DFT results

CsInTe2 [I-4m2] was studied in DFT-PBEsol (remark: doubtful), where its static permittivity equals 11.7. Within WC, Mg3Cd3Se2Te4 [P3m1] is found to have a calculated smallest direct gap of 0.796 eV. Ba5In [P4/mmm] (-1.2% biaxial strain in the (100) plane) was studied in DFT-PBEsol, where its density of states within about 0.2 eV of the Fermi level equals 1.504 states/eV per atom, its energy relative to the unstrained cell equals 1.219 meV/atom and its mean in-plane stress, positive in tension equals -0.304 GPa. Within DFT (r2SCAN), AlB2N3 [Imm2] (-1% biaxial strain in the (010) plane) is found to have a volume of 7.2 Å³/atom. Within PET-OMAD-S (machine-learned potential), LaY3 [Pm-3m] is found to have an energy of formation of 0.11 eV/atom. AuBiF4 [I41/amd] was studied in DFT (r2SCAN), where its static permittivity equals 49.5. Within GFN1-xTB (tight binding), B4N2PAs [R3m] (+2.4% uniaxial strain along [11-20], other dimensions held) (remark: doubtful: the gap is so narrow that the bands may be crossed or inverted) is found to have a calculated band gap of 0.11 eV. delafossite CuAlO2 [R-3m] (+1.5% biaxial strain in the (10-10) plane, other dimensions held) was studied in DFT (r2SCAN), where its energy relative to the unstrained cell equals 6.972 meV/atom and its mean in-plane stress, positive in tension equals 7.642 GPa. Ni5AgSn2 [Amm2] was studied in DFT (r2SCAN), where its energy of formation equals 0.00 eV/atom. Mg5ZnTe6 [P-31m] (-1% uniaxial strain along [0001]) was studied in SG4, where its lowest optical phonon at the zone centre (negative if imaginary) equals 45.48 cm⁻¹. Within DFT-PBEsol, CaMgZn2Al [I-4m2] (-1.5% biaxial strain in the (001) plane) is found to have a volume of 20.0 Å³/atom. Ca2Pt3Rh [R-3m] was studied in hybrid DFT (HSE06), where its energy of formation equals -0.91 eV/atom.